First-principles data

Formula; Space group; Theory; ⟨V_Bader⟩(V) [Å3]; ⟨V_Bader⟩(Pd) [Å3]; ⟨V_Bader⟩(Al) [Å3]
VPd14Al; P4/mmm; r²SCAN; 9.9; 15.6; 6.6